r²SCAN+rVV10//rev-vdW-DF2 gives BH3 adsorbed on Rh(111) precovered with 23.8 B per nm² (1.01 nm² cell) (remark: the same calculation in rev-vdW-DF2 missed its lab check on clean surfaces; the surface itself rearranges; the layer rearranges into a lower form than its reference; an adsorbed state may be short-lived; the layer has a lower arrangement that the search missed; the slab's lower magnetic state isn't used) an adsorption energy (negative if bound) of -2.26 eV and a change in adsorption energy from the clean surface (positive if weaker) of 0.78 eV. RPBE//rev-vdW-DF2 gives CO-precovered Mo(110) (12.5 CO per nm²) with adsorbed NH$_3$ (periodic surface cell of 1.12 square nanometres) (remark: the same calculation in rev-vdW-DF2 missed its lab check on clean surfaces) an adsorption energy (negative if bound) of 0.25 eV and a change in adsorption energy from the clean surface (positive if weaker) of 0.91 eV. RPBE//rev-vdW-DF2 predicts that HI* on Ir(111) (remark: the same calculation in rev-vdW-DF2 missed its lab check; some starts fell apart, so it may be short-lived) has an adsorption energy (negative if bound) of -0.08 eV. ωB97M-V//r²SCAN+rVV10 predicts that adsorbed MoCl$_5$ on a fluorinated α-Al$_2$O$_3$ (0001) surface carrying 15.3 bridging F atoms per nm² (associative (non-dissociative) adsorption at 0.73 nm⁻²) (remark: not checked against measurements) has an adsorption energy (negative if bound) of -0.50 eV.